Calculated properties

Q: What does HSE06 on r²SCAN geometries give for a Zn atom (bonded to 4 O at 1.89 to 2.16 Å) in amorphous InGaZnO4 of low density (5.53 g/cm³) (defect-free, quenched sample 4) (remark: such values missed their lab check; a learned potential made the glass)?
A: The ⁶⁷Zn quadrupolar coupling constant C_Q is 39.4 MHz.